Within r²SCAN, Li4Cd2P2Se [No. 164] is found to have an electronic part of the relative permittivity at the r²SCAN level of 6.88.
Within r²SCAN, Na2GaIO6 [No. 14] is found to have an electronic part of the relative permittivity at the r²SCAN level of 3.89.
Within r²SCAN, InGa2AlO6 [No. 15] is found to have an electronic part of the relative permittivity at the r²SCAN level of 3.64.
La3Bi2Ga3O12 [No. 1] was studied in r²SCAN, where its electronic part of the relative permittivity at the r²SCAN level equals 4.96.
BeAu2O4 [P4/nmm] was studied in r²SCAN, where its electronic part of the relative permittivity at the r²SCAN level equals 6.09.
Within r²SCAN, Na3BN2 [No. 14] is found to have an electronic part of the relative permittivity at the r²SCAN level of 3.07.
Within r²SCAN, Ca3CdSe4 [No. 221] is found to have an electronic part of the relative permittivity at the r²SCAN level of 7.41.
Within r²SCAN, Zn3BeTe4 [No. 160] is found to have an electronic part of the relative permittivity at the r²SCAN level of 7.50.
Within r²SCAN, chalcopyrite-type CuPN2 is found to have an electronic part of the relative permittivity at the r²SCAN level of 6.07.
RbNbSe2 [No. 160] was studied in r²SCAN, where its electronic part of the relative permittivity at the r²SCAN level equals 11.45.
In2B3N3Se3 [P2] was studied in r²SCAN, where its electronic part of the relative permittivity at the r²SCAN level equals 3.39.
Within r²SCAN, TlCuZn14S16 [No. 121] is found to have an electronic part of the relative permittivity at the r²SCAN level of 6.19.
HgZnSn2P4 [No. 82] was studied in r²SCAN, where its electronic part of the relative permittivity at the r²SCAN level equals 12.21.
Within r²SCAN, Sr2BeAs2 [No. 59] is found to have an electronic part of the relative permittivity at the r²SCAN level of 8.51.
Within r²SCAN, GeSiSe4 [P21] is found to have an electronic part of the relative permittivity at the r²SCAN level of 5.68.
NaPtRhO4 [No. 62] was studied in r²SCAN, where its electronic part of the relative permittivity at the r²SCAN level equals 8.47.